{"compound": "amorphous In-Ga mixed oxide with a molar In-to-Ga ratio of 2:1", "system": "O atom (bonded to 2 In and 1 Ga at 1.90 to 2.14 Å), defect-free, melt-quenched sample 5", "method": "LAK on r2SCAN geometries", "remark": "such values missed their lab check; a learned potential made the glass", "¹⁷O quadrupole coupling constant (C_Q) [MHz]": 5.29}
{"compound": "amorphous InGaZnO4 cooled from the melt at 270 K/ps", "system": "O atom (bonded to 2 In and 1 Ga; 3.42 Å from the defect) at interstitial H (charge +1; as a hydroxyl; nearest metals Zn at 2.6 Å, In at 2.6 Å, In at 2.7 Å, Zn at 2.9 Å and Ga at 3.2 Å)", "method": "HSE06 on r2SCAN geometries", "remark": "such values missed their lab check; a learned potential made the glass; includes a lasting rearrangement of the glass", "¹⁷O quadrupole coupling constant (C_Q) [MHz]": 5.81}
{"compound": "amorphous Ga-Zn mixed oxide with a molar Ga-to-Zn ratio of 5:1", "system": "O atom (bonded to 2 Ga and 1 Zn; 3.93 Å from the defect) at an O vacancy holding one H (charge +1; as H on metal; the missing O was bonded to 3 Ga; nearest metals Ga at 1.9 Å, Ga at 2.0 Å, Ga at 2.1 Å, Ga at 3.0 Å and Ga at 3.5 Å)", "method": "HSE06 on r2SCAN geometries", "remark": "such values missed their lab check; a learned potential made the glass; the sign means little, as η is near 1", "¹⁷O quadrupole coupling constant (C_Q) [MHz]": 4.62}
{"compound": "amorphous phase of In-Ga-Zn-O with 1:2:1 cation stoichiometry", "system": "O atom (bonded to 3 Ga; 3.87 Å from the defect) at an O vacancy (charge 0; the missing O was bonded to 1 In, 1 Ga and 1 Zn; nearest metals Ga at 1.7 Å, In at 1.8 Å, Zn at 1.9 Å, Ga at 3.7 Å and In at 4.0 Å)", "method": "HSE06 on r2SCAN geometries", "remark": "such values missed their lab check; a learned potential made the glass", "¹⁷O quadrupole coupling constant (C_Q) [MHz]": 5.03}
{"compound": "amorphous In-Ga mixed oxide with a molar In-to-Ga ratio of 1:1", "system": "O atom (bonded to 1 In and 2 Ga at 1.85 to 2.11 Å), defect-free, melt-quenched sample 7", "method": "r2SCAN with semicore states", "remark": "such values missed their lab check; a learned potential made the glass", "¹⁷O quadrupole coupling constant (C_Q) [MHz]": 6.16}
{"compound": "amorphous In-Ga mixed oxide with a molar In-to-Ga ratio of 1:2", "system": "O atom (bonded to 2 In and 1 Ga; 3.05 Å from the defect) at interstitial H (charge -1; as a hydroxyl; nearest metals Ga at 2.5 Å, Ga at 2.6 Å, In at 2.9 Å, In at 3.1 Å and Ga at 3.3 Å)", "method": "HSE06 on r2SCAN geometries", "remark": "such values missed their lab check; a learned potential made the glass; it may ionize in a larger cell; metals trap two of the electrons, and in HSE06 such forms are almost never as stable as charge +1", "¹⁷O quadrupole coupling constant (C_Q) [MHz]": -4.58}
{"compound": "amorphous phase of In-Ga-Zn-O with 1:4:1 cation stoichiometry", "system": "O atom (bonded to 1 In, 2 Ga and 1 Zn at 1.84 to 2.34 Å), defect-free, melt-quenched sample 5", "method": "r2SCAN with semicore states", "remark": "such values missed their lab check; a learned potential made the glass", "¹⁷O quadrupole coupling constant (C_Q) [MHz]": -2.57}
{"compound": "amorphous In-Zn oxide (In:Zn = 2:1)", "system": "O atom (bonded to 2 In and 2 Zn; 2.96 Å from the defect) at interstitial H (charge -1; as a hydroxyl; nearest metals Zn at 2.4 Å, Zn at 2.6 Å, In at 2.7 Å, In at 2.8 Å and In at 2.8 Å)", "method": "DFT-r2SCAN", "remark": "such values missed their lab check; a learned potential made the glass; it may ionize in a larger cell; metals trap two of the electrons, and in HSE06 such forms are almost never as stable as charge +1; the sign means little, as η is near 1", "¹⁷O quadrupole coupling constant (C_Q) [MHz]": -2.00, "EFG tensor asymmetry": 0.91}
{"compound": "amorphous phase of In-Ga-Zn-O with 3:2:1 cation stoichiometry", "system": "O atom (bonded to 3 In and 1 Zn; 3.19 Å from the defect) at an O vacancy (charge +2; the missing O was bonded to 4 In; nearest metals In at 2.3 Å, In at 2.5 Å, In at 2.6 Å, In at 2.9 Å and In at 3.2 Å)", "method": "HSE06 on r2SCAN geometries", "remark": "such values missed their lab check; a learned potential made the glass; the sign means little, as η is near 1", "¹⁷O quadrupole coupling constant (C_Q) [MHz]": -2.58}
{"compound": "amorphous phase of In-Ga-Zn-O with 2:1:2 cation stoichiometry", "system": "O atom (bonded to 1 In, 1 Ga and 1 Zn; 2.82 Å from the defect) at interstitial H (charge +1; as a hydroxyl; nearest metals Zn at 2.4 Å, Zn at 2.4 Å, In at 2.5 Å, In at 2.6 Å and Ga at 2.7 Å)", "method": "LAK on r2SCAN geometries", "remark": "such values missed their lab check; a learned potential made the glass", "¹⁷O quadrupole coupling constant (C_Q) [MHz]": 4.40}
{"compound": "amorphous-phase Ga2O3", "system": "O atom (bonded to 3 Ga; 3.66 Å from the defect) at interstitial H (charge -1; as H on metal; nearest metals Ga at 1.6 Å, Ga at 2.3 Å, Ga at 3.0 Å, Ga at 3.1 Å and Ga at 3.2 Å)", "method": "DFT-r2SCAN", "remark": "such values missed their lab check; a learned potential made the glass; usually not the lowest form at this charge", "¹⁷O quadrupole coupling constant (C_Q) [MHz]": 4.86, "EFG tensor asymmetry": 0.71}
{"compound": "amorphous In-Ga mixed oxide with a molar In-to-Ga ratio of 1:5", "system": "O atom (bonded to 1 In and 2 Ga; 2.60 Å from the defect) at interstitial H (charge -1; as H on metal; nearest metals In at 1.8 Å, In at 2.0 Å, Ga at 2.8 Å, Ga at 2.8 Å and In at 3.2 Å)", "method": "LAK on r2SCAN geometries", "remark": "such values missed their lab check; a learned potential made the glass; usually not the lowest form at this charge; includes a lasting rearrangement of the glass", "¹⁷O quadrupole coupling constant (C_Q) [MHz]": 4.48}
{"compound": "amorphous In-Zn oxide (In:Zn = 1:1)", "system": "O atom (bonded to 2 In and 1 Zn; to 3 In and 1 Zn without the defect; 1.64 Å from the defect) at interstitial H (charge -1; as a hydroxyl; nearest metals In at 2.6 Å, Zn at 2.6 Å, In at 2.6 Å, In at 2.9 Å and Zn at 2.9 Å)", "method": "HSE06 on r2SCAN geometries", "remark": "such values missed their lab check; a learned potential made the glass; metals trap two of the electrons, and in HSE06 such forms are almost never as stable as charge +1; includes a lasting rearrangement of the glass", "¹⁷O quadrupole coupling constant (C_Q) [MHz]": 2.47}
{"compound": "amorphous In-Zn mixed oxide with a molar In-to-Zn ratio of 1:2", "system": "O atom (bonded to 2 In and 2 Zn; 2.92 Å from the defect) at an O vacancy holding one H (charge -1; as H on metal; the missing O was bonded to 3 Zn; nearest metals Zn at 1.7 Å, Zn at 1.7 Å, Zn at 2.8 Å, Zn at 3.1 Å and In at 3.1 Å)", "method": "HSE06 on r2SCAN geometries", "remark": "such values missed their lab check; a learned potential made the glass; it may ionize in a larger cell; metals trap two of the electrons, and in HSE06 such forms are almost never as stable as charge +1; includes a lasting rearrangement of the glass", "¹⁷O quadrupole coupling constant (C_Q) [MHz]": -2.11}
{"compound": "amorphous In-Ga oxide (In:Ga = 3:1)", "system": "O atom (bonded to 3 In; 2.55 Å from the defect) at an O vacancy with one H 3.6 Å away (charge -1; as H on metal; the missing O was bonded to 3 In and 1 Ga; the metals nearest to the vacant site are Ga at 1.3 Å, In at 1.7 Å, In at 2.6 Å, In at 2.6 Å and In at 3.7 Å)", "method": "HSE06 on r2SCAN geometries", "remark": "such values missed their lab check; a learned potential made the glass; metals trap two of the electrons, and in HSE06 such forms are almost never as stable as charge +1", "¹⁷O quadrupole coupling constant (C_Q) [MHz]": 6.14}
{"compound": "amorphous phase of In-Ga-Zn-O with 2:1:3 cation stoichiometry", "system": "O atom (bonded to 2 In, 1 Ga and 1 Zn; 2.77 Å from the defect) at an O vacancy holding one H (charge -1; as H on metal; the missing O was bonded to 2 In and 1 Ga; nearest metals In at 1.9 Å, Ga at 1.9 Å, In at 2.4 Å, Zn at 2.6 Å and Zn at 3.3 Å)", "method": "LAK on r2SCAN geometries", "remark": "such values missed their lab check; a learned potential made the glass; it may ionize in a larger cell; metals trap two of the electrons, and in HSE06 such forms are almost never as stable as charge +1", "¹⁷O quadrupole coupling constant (C_Q) [MHz]": -2.53}
{"compound": "amorphous In-Ga-Zn oxide (In:Ga:Zn = 2:3:1)", "system": "O atom (of a hydroxyl; neighbours Ga at 2.02 Å (which has 5 O), Ga at 2.04 Å (6 O), Ga at 2.23 Å (5 O); H at 0.969 Å; 0.97 Å from the defect) at interstitial H (charge -1; as a hydroxyl; nearest metals Ga at 2.4 Å, Ga at 2.5 Å, In at 2.6 Å, Ga at 2.7 Å and In at 2.9 Å)", "method": "DFT-r2SCAN", "remark": "such values missed their lab check; a learned potential made the glass; it may ionize in a larger cell; metals trap two of the electrons, and in HSE06 such forms are almost never as stable as charge +1; the sign means little, as η is near 1", "¹⁷O quadrupole coupling constant (C_Q) [MHz]": -6.69, "EFG tensor asymmetry": 0.90}
{"compound": "amorphous In-Ga-Zn oxide (In:Ga:Zn = 3:1:1)", "system": "O atom (bonded to 2 In and 1 Ga; 3.16 Å from the defect) at an O vacancy holding one H (charge -1; as H on metal; the missing O was bonded to 3 In and 1 Zn; nearest metals In at 2.0 Å, Zn at 2.2 Å, In at 2.3 Å, In at 2.3 Å and Ga at 3.0 Å)", "method": "DFT-r2SCAN", "remark": "such values missed their lab check; a learned potential made the glass; it may ionize in a larger cell; metals trap two of the electrons, and in HSE06 such forms are almost never as stable as charge +1; includes a lasting rearrangement of the glass", "¹⁷O quadrupole coupling constant (C_Q) [MHz]": 4.20, "EFG tensor asymmetry": 0.65}
{"compound": "amorphous Ga-Zn mixed oxide with a molar Ga-to-Zn ratio of 1:2", "system": "O atom (bonded to 1 Ga and 3 Zn; 3.98 Å from the defect) at an O vacancy (charge +2; the missing O was bonded to 4 Zn; nearest metals Zn at 2.2 Å, Zn at 2.6 Å, Zn at 2.8 Å, Ga at 3.1 Å and Zn at 3.3 Å)", "method": "DFT-r2SCAN", "remark": "such values missed their lab check; a learned potential made the glass; includes a lasting rearrangement of the glass", "¹⁷O quadrupole coupling constant (C_Q) [MHz]": -2.20, "EFG tensor asymmetry": 0.61}
{"compound": "amorphous phase of In-Ga-Zn-O with 1:3:6 cation stoichiometry", "system": "O atom (bonded to 1 In and 3 Zn; 3.19 Å from the defect) at an O vacancy holding two H (charge +2; as one H on metal and a hydroxyl; the missing O was bonded to 2 Ga and 1 Zn; nearest metals Ga at 1.8 Å, Ga at 1.9 Å, Zn at 2.6 Å, Zn at 3.2 Å and Ga at 3.4 Å)", "method": "HSE06 on r2SCAN geometries", "remark": "such values missed their lab check; a learned potential made the glass", "¹⁷O quadrupole coupling constant (C_Q) [MHz]": -2.57}
{"compound": "amorphous Ga-Zn oxide (Ga:Zn = 1:1)", "system": "O atom (neighbours Zn at 1.98 Å (which has 4 O), Zn at 1.98 Å (4 O), Zn at 2.01 Å (4 O), Zn at 2.03 Å (4 O); 2.69 Å from the defect) at an O vacancy (charge +2; the missing O was bonded to 1 Ga and 2 Zn; nearest metals Zn at 1.9 Å, Ga at 2.4 Å, Zn at 2.4 Å, Ga at 2.7 Å and Zn at 2.8 Å)", "method": "LAK on r2SCAN geometries", "remark": "such values missed their lab check; a learned potential made the glass", "¹⁷O quadrupole coupling constant (C_Q) [MHz]": -2.17, "EFG tensor asymmetry": 0.72}
{"compound": "amorphous In-Zn mixed oxide with a molar In-to-Zn ratio of 1:3", "system": "O atom (bonded to 4 Zn; 3.87 Å from the defect) at an O vacancy (charge 0; the missing O was bonded to 1 In and 3 Zn; nearest metals In at 1.7 Å, Zn at 1.8 Å, Zn at 2.1 Å, Zn at 2.5 Å and In at 3.3 Å)", "method": "LAK on r2SCAN geometries", "remark": "such values missed their lab check; a learned potential made the glass; it may ionize in a larger cell", "¹⁷O quadrupole coupling constant (C_Q) [MHz]": 3.54}
{"compound": "amorphous Ga-Zn mixed oxide with a molar Ga-to-Zn ratio of 2:1", "system": "O atom (bonded to 3 Ga at 1.81 to 1.97 Å), defect-free, melt-quenched sample 8", "method": "r2SCAN with semicore states", "remark": "such values missed their lab check; a learned potential made the glass", "¹⁷O quadrupole coupling constant (C_Q) [MHz]": 4.72}
{"compound": "amorphous In-Ga-Zn oxide (In:Ga:Zn = 5:1:6)", "system": "O atom (bonded to 4 In; 2.99 Å from the defect) at an O vacancy (charge +2; the missing O was bonded to 2 In and 2 Zn; nearest metals Zn at 2.1 Å, In at 2.2 Å, In at 2.6 Å, Zn at 2.8 Å and Zn at 3.1 Å)", "method": "HSE06 on r2SCAN geometries", "remark": "such values missed their lab check; a learned potential made the glass", "¹⁷O quadrupole coupling constant (C_Q) [MHz]": -3.39}